formula & space group & case & method & remark & formation energy [eV] \\
\hline
cubic Gd2Ti2O7 (gadolinium titanate) & Fd-3m & neutral oxygen vacancy, Wyckoff position 48f (0.42, 0.12, 0.12), in the O-rich limit & r²SCAN & - & 5.8 \\
ZrIn2 & I41/amd & neutral In vacancy, site 8e at 0 0.25 0.12, In-rich & r²SCAN & - & 0.9 \\
tetragonal NbIr & P4/mmm & neutral iridium vacancy, Ir-rich regime & r²SCAN & - & 3.1 \\
chalcopyrite cadmium silicon diphosphide & - & neutral silicon vacancy, Si-rich regime & r²SCAN & ends as P on Si's site beside a vacancy of P & 2.8 \\
rhombohedral ordered Hg0.5Cd0.5Te & R3m & neutral cadmium vacancy, Cd-rich regime & r²SCAN+rVV10 & - & 2.1 \\
rhombohedral LaNi2Si & R-3m & neutral lanthanum vacancy, La-rich regime & r²SCAN & - & 3.4 \\
trigonal ordered Ge0.75Si0.25O2 & P3221 & neutral oxygen vacancy, O-rich chemical potential, lattice site 6c, frac. coords. [0.15, 0.45, 0.43] & r²SCAN & - & 3.3 \\
double perovskite barium indium niobate & - & neutral barium vacancy, Ba-rich regime & r²SCAN & - & 9.8 \\
trigonal Ba3Bi2MgO9 & P-3m1 & neutral barium vacancy, Wyckoff position 1a at (0, 0, 0), Ba-rich limit & r²SCAN & - & 9.9 \\
cubic ordered InAs0.875P0.125 & F-43m & neutral arsenic vacancy, Wyckoff position 4a at (0, 0, 0), As-rich limit & r²SCAN+rVV10 & - & 2.6 \\
orthorhombic FeCo7 & Fmmm & neutral iron vacancy, Fe-rich regime & r²SCAN & - & 1.9 \\
Ti10Ga6C & P-31m & neutral C vacancy, C-rich & r²SCAN & - & 2.5 \\
wollastonite (monocalcium silicate) & P-1 & neutral calcium vacancy, Wyckoff position 2i (0.03, 0.25, 0.01), Ca-rich limit & r²SCAN & - & 11.3 \\
cubic HfMn & Fd-3m & neutral hafnium vacancy, Hf-rich regime & r²SCAN & - & 3.4 \\
2H-YCuO2 & P63/mmc & neutral yttrium vacancy, Y-rich regime & r²SCAN & - & 11.4 \\
2H β-gallium monoselenide & - & neutral gallium vacancy, Ga-rich regime & r²SCAN+rVV10 & - & 2.6 \\
orthorhombic Ta5B6 & Cmmm & neutral boron vacancy, Wyckoff 4j, x = 0, y = 0.46, z = 0.5, boron-rich growth & r²SCAN & - & 0.9 \\
orthorhombic ordered TiGe1.5Si0.5 & C2221 & neutral germanium vacancy, Ge-rich chemical potential, lattice site 8c, frac. coords. [0.24, 0.17, 0.5] & r²SCAN & - & 1.6 \\
orthorhombic ZrMnSi & Pnma & neutral silicon vacancy, Si-rich regime & r²SCAN & - & 3.8 \\
1T'-tantalum(IV) telluride & C2/m & neutral tellurium vacancy, Wyckoff position 4i (0.29, 0, 0.38), Te-rich limit & r²SCAN+rVV10 & - & 2.3 \\
In6WO12 & R-3 & neutral W vacancy, W-rich & r²SCAN & - & 14.6 \\
half-Heusler NbIrSn & - & neutral iridium vacancy, Ir-rich regime & r²SCAN & - & 4.5 \\
wurtz-stannite CZSiS & - & neutral sulfur vacancy, Wyckoff position 2a at (0, 0.68, 0.34), S-rich limit & r²SCAN & - & 3.0 \\
rhombohedral AgMo6S8 & R-3 & neutral silver vacancy, Ag-rich regime & r²SCAN & - & 0.3 \\
hexagonal Ce3Ru4Al12 & P63/mmc & neutral aluminum vacancy, Wyck. 2b, frac. coords. 0 0 0.25, Al-rich environment & r²SCAN & - & 2.1 \\
orthorhombic MgCd2O3 & Cmc21 & neutral cadmium vacancy, Cd-rich regime & r²SCAN & - & 5.8 \\
monoclinic V3Te4 & C2/m & neutral vanadium vacancy, Wyckoff position 2a at (0, 0, 0), V-rich limit & r²SCAN & - & 1.1 \\
chalcopyrite silver aluminum disulfide & - & neutral silver vacancy, Ag-rich regime & r²SCAN & - & 1.3 \\
CsCl-type cobalt monoaluminide & - & neutral aluminum vacancy, Al-rich regime & r²SCAN & - & 3.7 \\
tetragonal LaNi2B2C (lanthanum nickel borocarbide) & I4/mmm & neutral boron vacancy, B-rich regime & r²SCAN & - & 2.8 \\
monoclinic Ni2V2O7 (nickel(II) pyrovanadate) & P21/c & neutral vanadium vacancy, Wyckoff position 4e at (0.36, 0.74, 0.03), V-rich limit & r²SCAN+U & - & 10.3 \\
rhombohedral Sr3V2O8 (strontium orthovanadate) & R-3m & neutral vanadium vacancy, V-rich regime & r²SCAN & - & 13.3 \\